Simulation summary

[hybrid DFT (HSE06)] Ag1 F3 Zn1 (P4/mbm): calculated least direct gap = 3.37 eV, calculated band gap with spin-orbit coupling = 3.30 eV
[hybrid DFT (HSE06)] Ag1 Bi2 S5 Y1 (Cmc2_1): calculated least direct gap = 1.50 eV, calculated band gap with spin-orbit coupling = 1.17 eV, calculated least direct gap with spin-orbit coupling = 1.17 eV
[hybrid DFT (HSE06)] Be1 Cs1 Te3 V1 (P2_1/m): calculated least direct gap = 0.39 eV
[hybrid DFT (HSE06)] O3 Sb1 Sr1 (P2_1/c): calculated least direct gap = 2.87 eV, calculated band gap with spin-orbit coupling = 1.97 eV, calculated least direct gap with spin-orbit coupling = 2.84 eV